- rock-salt TaC: DFT-PBEsol formation energy per atom -0.68 eV atom⁻¹ [experiment: formation enthalpy = -146.5 kJ/mol (298 K)]